Within LDA, Ba4SnGe3O12 (P1) (remark: doubtful: it includes the strain energy of another functional's geometry) is found to have an energy of mixing from BaGeO3 and BaSnO3 in the P212121 structure of 12.55 meV/atom.